When the reaction O-H* + Hf(OtBu)4 → O-Hf(OtBu)3* + tBuOH (Hf(OtBu)4 = tetrakis(tert-butoxo)hafnium) on amorphous MoO3 with 4.1 OH/nm² (model of the native oxide on Mo) (surface cell area 1.46 nm², p = 10 Pa) is calculated with transition-state theory on rev-vdW-DF2//r2SCAN+rVV10 (remark: this method missed its lab check on sticking probabilities; an upper limit; no saddle was found; one patch of a glass that a learned potential made; with estimated vibrations), the log10 of the reaction probability at 250 °C is 0.0.
We ran transition-state theory with Eckart tunneling on ωB97M-V//ωB97X-D3(BJ) on the gas-phase ligand exchange Ru(C2H5)Cp(CO)2 + AlI3 → RuCpI(CO)2 + Al(C2H5)I2 (remark: not checked against measurements) and found that its log10 of the per-collision reaction probability at 100 °C in the high-pressure limit is -8.5, its log10 of the per-collision reaction probability at 200 °C in the high-pressure limit is -8.2, its log10 of the per-collision reaction probability at 300 °C in the high-pressure limit is -8.0 and its log10 of the per-collision reaction probability at 400 °C in the high-pressure limit is -7.8.
We ran transition-state theory with Eckart tunneling on ωB97M-V//ωB97X-D3(BJ) on the formation of WH(SiH3O)F4 from WOF4 and SiH4 via gas-phase addition (remark: not checked against measurements; may be far slower at low pressure) and found that its log10 of the per-collision reaction probability at 100 °C in the high-pressure limit is -19.0, its log10 of the per-collision reaction probability at 200 °C in the high-pressure limit is -15.8, its log10 of the per-collision reaction probability at 300 °C in the high-pressure limit is -13.6 and its log10 of the per-collision reaction probability at 400 °C in the high-pressure limit is -12.1.
We ran transition-state theory on optB88-vdW//r2SCAN+rVV10 on the reaction SiH3(NiPr2) → SiH2(NiPr2)* + H* (SiH3(NiPr2) = (diisopropylamino)silane) on clean Mo(110) surface (surface cell area 1.12 nm², p = 10 Pa) (remark: r2SCAN+rVV10 missed its lab check on sticking probabilities; an upper limit; no saddle was found) and found that its log10 of the reaction probability at 250 °C is 0.0.